WC gives CoCrPd<sub>2</sub> [P4/mmm, tetragonal] a net magnetization of 1.2 μB/atom.
r2SCAN gives AgCuSc<sub>2</sub> [P4/mmm, tetragonal] a volume of 18 Å^3/atom.
HSE06 gives Au<sub>2</sub>Ga<sub>2</sub>MgSr [P-3m1, trigonal] a DOS near E<sub>F</sub> (about ±0.2 eV) of 0.275 states/eV per atom.
PBEsol gives BaNiZn<sub>2</sub> [R3m, rhombohedral] a lowest Γ-point phonon frequency excluding acoustic modes (imaginary reported as negative) of 45.58 cm⁻¹.
PET-OMat-S+D3(BJ) (machine-learned potential) gives Mg<sub>3</sub>Se<sub>2</sub>Te [I-4m2, tetragonal] a lowest Γ-point phonon frequency excluding acoustic modes (imaginary reported as negative) of 49.35 cm⁻¹, an average lattice thermal conductivity at 300 K of 6.972 W/(m·K), a lattice contribution to the thermal conductivity normal to the c axis at 300 K of 8.132 W/(m·K) and a mean phonon thermal conductivity κ<sub>ph</sub> at 300 K, excluding phonon-isotope scattering of 7.242 W/(m·K).
PET-OMAD-S (machine-learned potential) predicts that MgRhZr<sub>2</sub> [P4mm, tetragonal] has a volume of 19 Å^3/atom.
r2SCAN gives ScZr2 [I4/mmm] a theoretical density of 5.323 g/cm^3, a mean nearest-neighbour distance of 3.156 Å, an a-axis lattice constant of 3.156 Å, a unit-cell parameter c of 14.25 Å and a mean distance d<sub>avg</sub> of the 12 nearest atoms from the Sc site of 3.245 Å.
PBEsol gives Br<sub>3</sub>I<sub>3</sub>InNa<sub>2</sub>Sb [P1, triclinic] a volume of 36 Å^3/atom.
PET-OMat-S (machine-learned potential) predicts that CrB-type AlHf [Cmcm, orthorhombic] has a volume of 19 Å^3/atom.
HSE06 gives Cu2Ni3Sn2 [R-3m] an E<sub>f</sub> of -0.1 eV atom⁻¹.
TM predicts that AsRhSe [P2<sub>1</sub>3, cubic] has a volume of 17 Å^3/atom.
PBEsol gives AgHgSr<sub>2</sub> [Amm2, orthorhombic] a DOS near E<sub>F</sub> (about ±0.2 eV) of 0.677 states/eV per atom, a mean magnitude of the group velocity on the Fermi surface of 4.146 10⁵ m/s, a VRH shear modulus G of 12.02 GPa, a Hill Young's modulus E<sub>H</sub> of 31.94 GPa, a ν<sub>VRH</sub> of 0.328 and a v<sub>L</sub> (polycrystal) of 2.701 km s⁻¹.
PBEsol gives TaRu2Si [P4/mmm] a DOS near E<sub>F</sub> (about ±0.2 eV) of 0.619 states/eV per atom, a mean magnitude of the group velocity on the Fermi surface of 4.715 10⁵ m/s, a VRH shear modulus G of 112.1 GPa, a Hill Young's modulus E<sub>H</sub> of 296.7 GPa, a C11 of 448.3 GPa and a C12 of 171.9 GPa.
HSE06 predicts that PbS<sub>2</sub>Sn [R-3m, rhombohedral] has a calculated band gap of 0.2 eV. Experimentally, PbS2Sn (Pnma) has an optical gap of 1.05 eV.
PET-OMat-S (machine-learned potential) gives AgHf<sub>3</sub> [P4/mmm, tetragonal] a bulk modulus of 110 GPa.
HSE06 predicts that ScZn2SbO6 [R3] (+3.6% uniaxial strain along [0001]) has a calculated band gap of 4.3 eV.
HISS predicts that CaPtGeSi2 [I4mm] has a DOS near E<sub>F</sub> (about ±0.2 eV) of 0.212 states/eV per atom.
r2SCAN gives C [Fd-3m, cubic] (-1.5% strain along the [110] axis, no transverse cell relaxation) a mean nearest-neighbour distance of 1.528 Å, a minimum first-shell distance around C of 1.528 Å and a maximum first-shell C–neighbour separation r<sub>max</sub> of 1.542 Å.
HSE06+BSE predicts that NaLaGeO4 [P4/nmm] has a BSE refractive index at 589 nm of 1.999.
PBEsol gives TaIrNiZn [I-4m2] (remark: doubtful) a ħω_p,c of 1.311 eV.
PBEsol gives H<sub>6</sub>Mg<sub>2</sub>Ru [Fm-3m, cubic] (remark: doubtful) a harmonic average of the effective mass of holes over crystal directions of 8.121 mₑ.
HLE17 gives K2NaH3F6 [C2/m] (remark: doubtful) a harmonic average of the effective mass of holes over crystal directions of 8.839 mₑ.
PET-OMAD-S+D3(BJ) (machine-learned potential) predicts that Cd<sub>2</sub>O<sub>6</sub>SrW [C2/m, monoclinic] has a VRH shear modulus G of 52.97 GPa, a Hill Young's modulus E<sub>H</sub> of 139.5 GPa, a ν<sub>VRH</sub> of 0.317, a v<sub>L</sub> (polycrystal) of 5.192 km s⁻¹, a v<sub>t</sub> (polycrystal) of 2.689 km s⁻¹ and a θ<sub>D</sub> from the mean sound velocity of 377.1 K.
PBEsol+DMFT predicts that AsMn<sub>3</sub>Pt [P-4m2, tetragonal] has a maximum long-time d-shell magnetic moment in the paramagnetic phase of 3.604 μB and a max. instantaneous d moment of 3.759 μB.
LDA gives CdNi<sub>4</sub>Sc [F-43m, cubic] (under uniaxial strain of +2% in the [001] direction) a DOS near E<sub>F</sub> (about ±0.2 eV) of 0.652 states/eV per atom, an E(ε) − E(0) of 2.619 meV atom⁻¹ and a uniaxial stress (+ tensile, − compressive) of 3.543 GPa.
rVV10 predicts that CoNb [Pmma, orthorhombic] has a DOS near E<sub>F</sub> (about ±0.4 eV) of 1.203 states/eV per atom and a highest Gamma-point phonon wavenumber of the calculated cell of 239.1 cm⁻¹.
PBEsol gives BaAl2O4 [C2] (-2.4% uniaxial strain along [001]) a lowest Γ-point phonon frequency excluding acoustic modes (imaginary reported as negative) of 58.77 cm⁻¹, a relative permittivity ε<sub>r</sub> (electronic contribution, averaged over directions) of 3.076 and an orientationally averaged refractive index in the long-wavelength limit of 1.754. When unstrained BaAl2O4 (P63) is measured, the refractive index is 1.683 (at 589 nm).
PBEsol gives LuMoN<sub>3</sub> [Cmcm, orthorhombic] (remark: doubtful) a static ε<sub>r</sub> of 24.
LDA gives WTi2S5Te [P3m1] a DOS near E<sub>F</sub> (about ±0.2 eV) of 0.714 states/eV per atom, a spin polarisation near the Fermi level of 6.13 % and a largest atomic spin magnetic moment of 0.092 μB.
MACE-MPA-0 (machine-learned potential) predicts that CN<sub>3</sub>Ru<sub>2</sub>Ta<sub>2</sub> [Pmm2, orthorhombic] (remark: without LO-TO splitting) has a highest phonon wavenumber at q = 0 (without LO–TO splitting) of 410 cm⁻¹.
rVV10 predicts that InSSbSe<sub>2</sub> [P3m1, trigonal] ([11-20], [1-100] shear strain component = +3%) (remark: without LO-TO splitting) has a highest phonon wavenumber at q = 0 (without LO–TO splitting) of 211 cm⁻¹.
PBEsol gives Ag<sub>6</sub>AlZn [P-6m2, hexagonal] a DOS near E<sub>F</sub> (about ±0.2 eV) of 0.312 states/eV per atom.